Crystal & System & Functional & Remark & O K-edge absorption onset at a cross section of 0.25 Mb [eV] & Centroid energy of the O K-edge absorption spectrum between 528 and 548 eV [eV] & Photon energy of the 1st of 3 absorption maxima at the oxygen K edge [eV] & Position of the 2nd of 3 oxygen K-edge absorption peaks [eV] & Position of the 3rd of 3 oxygen K-edge X-ray absorption peaks [eV] \\
\hline
low-density amorphous InGaZnO4 (5.53 g/cm³) & O atom (neighbours Ga at 1.85 Å (which has 4 O), Ga at 1.88 Å (4 O), Ga at 1.93 Å (4 O)), quenched structure 3, no defects, broadening of 1 eV, energy axis shifted so the ZnO peak matches experiment & r2SCAN with half a core hole & such values missed their lab check; a learned potential made the glass & 532.77 & 539.43 & 534.3 & 536.8 & 539.3 \\